First-principles data

CaPdCuGe2 (I-4m2, #119) was studied in LAK, where its density of states within about 0.2 eV of the Fermi level equals 0.449 states/eV per atom. Within G0W0+BSE, KNaTiF6 (P312, #149) ((10-10) in-plane biaxial strain of +1%) is found to have a binding energy of the lowest direct exciton of 4.266 eV, an energy of the lowest bright exciton of 6.759 eV and a refractive index at 589 nm with excitons of 1.425. Within MACE-MPA-0 (machine-learned potential), La2CaAl (P4/mmm, #123) is found to have a bulk modulus of 29 GPa. Within r2SCAN+rVV10, SnTaS3Se (P3m1, #156) (remark: without LO-TO splitting) is found to have a highest zone-center phonon of 359 cm-1. Nb4Ta3Mo2 (P-3m1) was studied in r²SCAN, where its lowest optical phonon at the zone centre (negative if imaginary) equals 79.44 cm⁻¹. In3GaAs3Sb (Pmm2) was studied in HSE (remark: without LO-TO splitting), where its highest zone-center phonon equals 241 cm-1. Within optB88-vdW, AuN2Te (P-1, #2) is found to have a volume of 27 Å³/atom. Within PET-MAD-S 1.6 (machine-learned potential), ordered Zn0.5Hg0.5S (I-42d, #122) is found to have a shear modulus (Hill average) of 21.40 GPa, a Young's modulus (Hill average) of 57.76 GPa, an elastic constant C11 of 82.02 GPa, an elastic constant C12 of 56.75 GPa, an elastic constant C13 of 55.42 GPa and an elastic constant C33 of 77.28 GPa.